Calculated properties

an N vacancy near the interface of SiO2 on Si3N4 (model 2) (4.9 Å into the amorphous Si3N4 from interface 2, at a site bonded to 3 Si) was studied in DFT-HSE06 (remark: one site in one model; a metastable level; the carrier is trapped on other atoms nearby; its rebonding leaves an atom further out short of a bond; this method missed its lab check), where its thermodynamic charge-state transition energy (+3/+2) measured from the valence band top of amorphous Si₃N₄ equals 1.67 eV, its (+3/+2) charge transition level below the CBM of amorphous Si₃N₄ equals 2.78 eV, its thermodynamic charge-state transition energy (+3/+2) measured from the valence band top of amorphous SiO₂ equals 4.28 eV and its (+3/+2) charge transition level below the CBM of amorphous SiO₂ equals 3.20 eV.